hybrid DFT (HSE06) predicts that Ca3TeO6 (R-3) has a conduction-band effective mass of 0.48 m0.
GLLB-SC gives Sr2CaB2Se6 (C2/m) (using the Ba2CaB2Se6 cell parameters) a conduction-band effective mass of 1.00 m0.
r2SCAN+D3(BJ) predicts that C8H7PO2 (P2_1) has a conduction-band effective mass of 4.60 m0.
optB88-vdW gives C18H16S2 (P2_1/c) a conduction-band effective mass of 2.70 m0.